formula & space group & system & theory & remark & result \\
\hline
Mo2SeTe3 & #6 & - & PBE+D3(BJ) & - & density of states within about 0.4 eV of the Fermi level 0.361 states/eV per atom \\
disodium metasilicate & #8 & neutral missing silicon atom (VSi), 36-atom cell & PBEsol & doubtful: it relaxed to a cell whose proportions differ from the given one's by over 8% & net spin moment of the cell 2 μB; largest spin moment on one atom 0.808 μB \\